Cu2InScO4 in C2/m, #12, lattice fixed to that of Cu2InAlO4; PBEsol; me*: 0.52 m₀
MnTaSe2Te2 in P-6m2, #187; rVV10 (remark: not the ground state); E_f: -0.39 eV/atom
Ag3Cd in P6_3/mmc, #194; PET-OMat-S (machine-learned potential); mean atomic volume: 18.6 Å3/atom
Ga2InP2Sb in P3m1, #156; r2SCAN (remark: without LO-TO splitting); highest-frequency Γ mode without LO–TO splitting: 360 cm⁻¹